Simulation summary

formula & space group & method & static permittivity \\
\hline
Mg$_{5}$ZnGeO$_{8}$ & Immm & PBEsol & 10.1 \\